* BaCeSe₄ (space group C2/m, #12): r²SCAN+rVV10 n(Ba 5p) per atom summed over filled states 6.0, occupied Ba 5p band center relative to the Fermi level -12.64 eV, n(Ce 5d) per atom summed over filled states 2.1, n(Ce 4f) per atom summed over filled states 1.0, occupied Ce 4f band center relative to the Fermi level -0.89 eV, n(Se 4p) per atom summed over filled states 4.6
* Sc₃Pt₂Si₄ (space group C2/m, #12): r²SCAN ε′(633 nm) 1.3, ε2 at 633 nm 22